First-principles data

Q: What does r²SCAN molecular dynamics give for the recoil ejection of O from the surface of pristine Al(111) after an uptake of 7.3 O atoms nm⁻² (outermost surface O, 3-fold coordinated to Al, one run after a 10.56 eV kick straight out along the normal, lateral cell area 0.83 nm², 0 K)?
A: The O height change z(57.34 fs) − z(0) is 3.54 Å, the O height change z(72.28 fs) − z(0) is 4.06 Å and the O height change z(88.89 fs) − z(0) is 4.58 Å.

Q: What does HSE06 on r²SCAN geometries give for a Zn atom (bonded to 4 O; 3.76 Å from the defect) at an O vacancy (charge +2; the missing O was bonded to 4 Zn; nearest metals Zn at 1.9 Å, Zn at 2.1 Å, Zn at 2.4 Å, Zn at 2.9 Å and Zn at 2.9 Å) in amorphous indium-zinc oxide (1:3 In:Zn) (remark: such values missed their lab check; a learned potential made the glass)?
A: The ⁶⁷Zn NQCC (C_Q) is -12.9 MHz.

Task: estimate the r²SCAN+rVV10//rev-vdW-DF2 result for the reaction Rh(cod)(Cp)* + O* → Rh(Cp)* + cyclo[CH(O)CH2CH2CHCHCH2CH2CH]* on Rh(100) (cod: 1,5-cyclooctadiene) (remark: this method puts whole depositions too far uphill).
Answer: Δ_rE for separately adsorbed species -1.63 eV

Task: estimate the ωB97M-V/SMD//B3LYP-D4 result for the aqueous cleavage of the Zn-O bond of Zn(OH)(H2O)2-OIn(OH)2(H2O) (a cluster model of an oxide of In, Ga, Zn or Sn, such as IGZO or ITO) by HF with H3O⁺ (3 extra explicit H2O, [preassociated etchant] = 1 M, via initial coordination of the entering group to the metal) (remark: this method missed its lab check; includes the metal's uptake of water; the metal may hold too few waters; forms with a further bridge, which can be much lower, were left out).
Answer: electronic energy of the second transition state (Zn–O bond breaking) with respect to the isolated reactants -160.5 kJ mol⁻¹

Task: estimate the PBEsol result for the band of the rock of CH3 bonded to O (mixed with the O-C stretch of CH3 bonded to O; 7 modes per cell) at the reacting site after the step Si-H* + Hf(OMe)4 → Si-Hf(OMe)3* + MeOH on Si(100)-(2×1) with the dangling bond of each dimer atom saturated by H (cell area 1.2 nm²) (remark: the product may have lower forms).
Answer: intensity-weighted ⟨ν̃_harm⟩ 1144 cm⁻¹

Task: estimate the PBEsol ΔSCF on r²SCAN+rVV10 geometries result for a surface O atom (bonded to 2 Al, and to Si of the adsorbate; 0.1 Å above the adsorbate-free surface's top heavy atom) beside reacted SiH2Cl2 (split into ClH2Si (on O) and Cl (on Al)) on Al2O3 (amorphous, bare surface) (at a coverage of 0.90/nm²) (remark: its lab check passed, but had no case like this; one small patch, and a learned potential made the glass; other products may be lower).
Answer: E_B(O 1s) (adsorbate-free surface E_vac = 0, calibrated to one experimental line) 538.16 eV and oxygen 1s core-electron binding energy shift (ΔCEBE) from the same level in the substrate 1.27 eV

Task: estimate the r²SCAN molecular dynamics result for the Si primary knock-on atom (PKA) in Si2N2O (sinoite-type, c < b < a setting, N_3O_1 site, 200-atom supercell, 0 K, PKA direction ~3° from [100], 59° from a nearest-neighbour bond direction, impact parameter 1.5 Å to the N atom 0.9 Å ahead, one run with a 51.4 eV PKA).
Answer: distance of the primary knock-on atom (PKA) from its initial position at 36.26 fs 4.84 Å, distance of the primary knock-on atom (PKA) from its initial position at 55.27 fs 4.74 Å, distance of the primary knock-on atom (PKA) from its initial position at 83.15 fs 4.68 Å, distance of the primary knock-on atom (PKA) from its initial position at 123.01 fs 4.44 Å, distance of the primary knock-on atom (PKA) from its initial position at 184.8 fs 4.77 Å and distance of the primary knock-on atom (PKA) from its initial position at 276.53 fs 5.31 Å

Q: What does r²SCAN give for the Co_Ge defect in argutite (GeO2) (net charge -1 e) (remark: such values missed their lab check)?
A: The mean O 1s BE shift vs. defect-free bulk in the initial-state approximation (4 atoms 1.9 Å from the defect centre, lower-valued of 2 groups at this distance) is -0.67 eV, the initial-state O 1s core-level binding energy shift relative to the pristine crystal, averaged over 2 atoms at 1.9 Å from the defect center (higher value of 2 inequivalent site types at that distance) is -0.54 eV, the initial-state chemical shift of the Ge 2p binding energy with respect to the defect-free host, averaged over 2 atoms located 2.8 Å from the center of the defect is -0.52 eV, the initial-state chemical shift of the O 1s binding energy with respect to the defect-free host, averaged over 4 atoms located 3.4 Å from the center of the defect is -0.30 eV and the initial-state chemical shift of the Ge 2p binding energy with respect to the defect-free host, averaged over 3 atoms located 3.4 Å from the center of the defect is -0.34 eV.

Q: What does rev-vdW-DF2 give for the band of the umbrella of CH3 bonded to N (one mode per cell) at the reacting site after the step NMe2* → NMe* + CH3* (earlier: NMe2 is adsorbed alone) on clean Mo(110) surface (cell area 1.1 nm²) (remark: such values missed their lab check in r2SCAN+rVV10; the product may have lower forms)?
A: The ω_harm is 1377 cm⁻¹.

Task: estimate the r²SCAN+rVV10//rev-vdW-DF2 result for the elementary step Al(C2H5)3F* → Al(C2H5)2F* + C2H5* on the Al-terminated D0₂₃-ZrAl3(110) slab (remark: the same calculation in rev-vdW-DF2 missed its lab check).
Answer: activation energy from the adsorbed reactant 0.62 eV

Task: estimate the r²SCAN on HSE06 geometries result for the C_O-La_Hf associate in polar orthorhombic HfO2 (Pca2_1) (charge 0, spin 1/2, on the O site with 4 Hf at a mean 2.18 Å, about C1 symmetry, nucleus: La with 7 O at 2.28 to 2.77 Å and 1 C at 2.58 Å, part of the defect, 2.58 Å from the atom with the most spin) (remark: the electron may be partly the host's own).
Answer: net spin within the atom's Voronoi cell 0.016 electrons

Q: What does r²SCAN+rVV10 give for lithium and silicon co-doped zinc blende AlN, 2.08 at.% Li and 4.17 at.% Si on the cation sublattice (no applied stress, one SQS realization with cell contents Al45Si2LiN48) (remark: not checked against measurements)?
A: The E − E_wz is 55.9 meV per formula unit.

Q: What does r²SCAN+rVV10 give for a single W atom adsorbed at the B step edge (triangular microfacet) of Zr(0001) (remark: this method missed its lab check on barriers; the adatom is metastable, as it's lower once it enters or rearranges the surface; it may sink or react before it hops; the slab's magnetism may be an artefact)?
A: The E_a for hopping on the upper terrace is 0.199 eV, the energy barrier for hops parallel to the step, at its lower edge is 0.179 eV, the E_hop for descent over the step (from the upper edge) is 2.158 eV, the Ehrlich–Schwoebel barrier for hopping (step-descent saddle energy minus terrace saddle energy) is 0.567 eV, the interlayer diffusion barrier by the exchange (push-out) mechanism, from the upper step edge is 0.037 eV and the additional step-edge barrier for exchange descent, taken as descent saddle energy minus terrace saddle energy is -1.554 eV.

Q: What does r²SCAN on r²SCAN+rVV10 geometries give for a C atom (in CH3; bonded to 3 H, and to Si of the surface; one of 2 alike) of reacted AlMe2(OiPr) (split into Al (on N), 2 × CH3 (on Si) and C3H7O (on Si)) on pristine β-Si3N4(0001) (at a coverage of 0.67/nm²) (remark: the surface is metastable, as it has a lower form; other products may be lower)?
A: The ground-state Bader charge of C is -0.72 e, the atoms-in-molecules (AIM) charge on C with the core vacancy present and its charge counted is -1.40 e and the Bader electron gain ΔN of the adsorbate in response to core ionization (overestimates the transferred charge) is 0.25.

Task: estimate the PBEsol result for the Sn_Sc-V_Sc associate in cubic Sc2O3 (Ia-3) (in the energetically most favorable arrangement on its migration route) (remark: a rival form or path lies close; not checked against measurements).
Answer: relaxation volume ΔV_rel of the -2 charge state, Fermi energy at the valence band edge 8.4 Å^3 and relaxation volume at charge -2, Fermi level at the bottom of the conduction band 6.5 Å^3

Task: estimate the r²SCAN+rVV10 result for the band of the symmetric Ru-Si stretch of SiH bonded to three Ru (one mode per cell) at the reacting site before the step SiH3* → SiH2* + H* (earlier: SiH4 dissociates at its bond to H) on clean Ru(0001) surface (cell area 1.0 nm²) (remark: such values missed their lab check in r2SCAN+rVV10; other bonds also changed, which the equation doesn't show).
Answer: ω_harm 410 cm⁻¹

Task: estimate the r²SCAN+rVV10 on rev-vdW-DF2 geometries result for an ordered monolayer of the alcohol C18H38O (R-OH → RO* + ½ H2, R = octadecyl) on bare Ta(110) surface (packing density 4.35 molecules/nm², 1 per supercell) (remark: this kind of calculation missed its lab check; such changes were mostly too negative).
Answer: work function difference (coated minus uncoated) -2.54 eV

Q: What does r²SCAN with semicore states give for a Zn atom (bonded to 3 O at 1.85 to 1.90 Å) in a-InGaZnO (In:Ga:Zn = 1:3:6) (quenched sample no. 8, free of defects) (remark: such values missed their lab check; a learned potential made the glass)?
A: The ⁶⁷Zn NQCC (C_Q) is 60.6 MHz.

Q: What does B2GP-PLYP-D3(BJ)//ωB97X-D3(BJ) give for the gas-phase dissociative ionization e⁻ + W(CO)5(SMe2) → W(CO)5⁺ + Me2S + 2 e⁻ (remark: not checked against measurements)?
A: The 0 K thermochemical limit for the reaction is 10.23 eV.

Task: estimate the rev-vdW-DF2 result for the reaction AlH2* + CuI* → AlH2I* + Cu* on Cu(111) (remark: this method missed its lab check).
Answer: E_TS − E_IS, with the reactants adsorbed separately as the initial state 0.09 eV

Task: estimate the optB88-vdW on rev-vdW-DF2 geometries result for an ordered monolayer of the carboxylic acid C11H5F17O2 (R-COOH → RCOO* + ½ H2, R = 1H,1H,2H,2H-perfluorodecyl) on bare Au(111) surface (packing density 2.29 molecules/nm², 1 per supercell) (remark: this kind of calculation missed its lab check; such changes were mostly too negative; noisy by about 0.05 eV; without the herringbone reconstruction).
Answer: work function difference (coated minus uncoated) 0.72 eV

Task: estimate the r²SCAN result for W_i in amorphous GeSe (charge state +5, E_F at midgap, averaged over the lowest-energy site of each cell) (remark: not checked against measurements; a learned potential made the glass).
Answer: dissolution energy relative to bulk W 3.43 eV and insertion energy relative to an isolated W atom -4.49 eV

Task: estimate the r²SCAN+rVV10 result for a shorted capacitor of tetragonal (P4mm) PbTiO3 (001) on SrO-ended SrRuO3(001) and under SrO-ended SrVO3(001) (17 cation planes thick, ending in TiO2, cubic perovskite SrRuO3 and cubic perovskite SrVO3 strained to fit the film, abrupt single-domain model, polarized away from the top interface, at the interface that the polarization points away from) (remark: not checked against measurements).
Answer: areal density of Ti(film)–O(electrode) contacts 6.6 per nm², d_min(Ti_film–O_electrode) 2.23 Å, mean interfacial bond length between film Ti and electrode O 2.23 Å, areal density of O(film)–Sr(electrode) contacts 26.6 per nm², d_min(O_film–Sr_electrode) 2.59 Å and mean interfacial bond length between film O and electrode Sr 2.59 Å

Task: estimate the r²SCAN result for Ag on Al's site in YAG (Y3Al5O12) (Ia-3d) (on the 16a site with 6 O neighbours at a mean 1.92 Å) (remark: the spin is unsure).
Answer: number of unpaired electrons in the +2 charge state 0.0, number of unpaired electrons in the +1 charge state 1, number of unpaired electrons in the 0 charge state 2, number of unpaired electrons in the -1 charge state 1, number of unpaired electrons in the -2 charge state 0.0 and on-site magnetic moment of Ag in the +1 charge state, integrated over the PAW sphere 0.34 Bohr magnetons

Q: What does r²SCAN give for a Ga atom (bonded to 5 O; 3.01 Å from the defect) at interstitial H (charge -1; as a hydroxyl; nearest metals Zn at 2.5 Å, Ga at 2.6 Å, Ga at 2.6 Å, Zn at 2.7 Å and Zn at 2.9 Å) in amorphous gallium-zinc oxide (1:1 Ga:Zn) (remark: not checked against measurements; a learned potential made the glass; metals trap two of the electrons; without the cell's charged background, about 0.2 eV higher per unit of positive charge; with the core hole its sign may differ)?
A: The initial-state Ga 1s core-level binding energy shift relative to the Ga average in the defect-free film is 0.09 eV and the change in the atom's initial-state Ga 1s binding energy on introducing the defect is 0.04 eV.

Task: estimate the rev-vdW-DF2 result for the reaction WCl5* + Si* → WCl4* + SiCl* on Si-terminated tetragonal WSi2(112) precovered with 14.5 Si per nm² (surface cell area 1.24 nm²) (remark: this method puts whole depositions too far uphill; the surface itself rearranges; an adsorbed state may be short-lived; the layer rearranges into a lower form than its reference; the search may have missed a lower arrangement of the layer).
Answer: Δ_rE for separately adsorbed species -0.65 eV

Task: estimate the rev-vdW-DF2 result for an ordered monolayer of the thiol C8H18S (R-SH → RS* + ½ H2, R = octyl) on bare Ni(111) surface (packing density 5.5 molecules/nm², 2 per supercell) (remark: this kind of calculation missed its lab check).
Answer: coating thickness t (highest atom of the surface before coating to highest atom of the monolayer, H ignored) 11.4 Å

Q: What does r²SCAN give for an O atom (bonded to 2 In and 2 Zn; 2.40 Å from the defect) at interstitial H (charge -1; as H on metal; nearest metals Zn at 1.7 Å, In at 1.9 Å, Zn at 2.6 Å, In at 3.2 Å and In at 3.3 Å) in a-InGaZnO (In:Ga:Zn = 5:1:3) (remark: such values missed their lab check; a learned potential made the glass; usually not the lowest form at this charge; includes a lasting rearrangement of the glass; the sign means little, as η is near 1)?
A: The oxygen-17 quadrupolar coupling C_Q is -3.63 MHz and the asymmetry parameter of the nuclear quadrupole interaction is 0.96.

Q: What does r²SCAN give for an O atom (bonded to 1 In and 3 Zn; 3.04 Å from the defect) at an O vacancy holding one H (charge -1; as H on metal; the missing O was bonded to 1 In and 3 Zn; nearest metals Zn at 2.2 Å, Zn at 2.2 Å, Zn at 2.2 Å, In at 2.3 Å and Zn at 2.7 Å) in amorphous In-Zn oxide (In:Zn = 1:1) (remark: such values missed their lab check; a learned potential made the glass; it may ionize in a larger cell; metals trap two of the electrons, and in HSE06 such forms are almost never as stable as charge +1)?
A: The oxygen-17 quadrupolar coupling C_Q is -1.91 MHz and the asymmetry parameter of the nuclear quadrupole interaction is 0.76.

Q: What does r²SCAN+rVV10 give for a lone Nb ad-atom directly on NiAl(110), with no layer in between?
A: The closest Ni separation at the diffusion saddle point (lowest-barrier hop) is 2.22 Å, the perpendicular height at the transition state for the most favourable hop, referenced to the clean surface's highest atom is 1.80 Å, the q_Bader(TS), lowest-barrier hop is 0.51 e and the adatom local spin magnetic moment, magnitude, by Hirshfeld analysis at the saddle of the minimum-barrier hop is 2.40 Bohr magnetons.

Task: estimate the r²SCAN result for Mo_i in amorphous Ti37Al27C36 (starting positions at the largest voids, after relaxation, mean over sites) (remark: this method missed its lab check; a learned potential made the glass; an estimate, as the glass settled further at some sites; single hops understate the barrier to diffusion).
Answer: solution energy at the transition state of the lowest-barrier hop (bulk Mo reference) 1.96 eV

Q: What does HSE06 on r²SCAN geometries give for an O atom (bonded to 2 Ga; to 2 Ga and 1 Zn without the defect; 1.49 Å from the defect) at interstitial H (charge +1; as a hydroxyl; nearest metals Ga at 2.3 Å, Zn at 2.4 Å, Ga at 2.4 Å, Ga at 2.6 Å and Zn at 2.7 Å) in amorphous gallium-zinc oxide (1:2 Ga:Zn) (remark: such values missed their lab check; a learned potential made the glass)?
A: The oxygen-17 quadrupolar coupling C_Q is -3.94 MHz.